First-principles data

Calculations on cubic LaAlF6 (Fm-3m, No. 225) (under uniaxial strain of +1% in the [110] direction) with r²SCAN yield a theoretical band gap of 7.22 eV.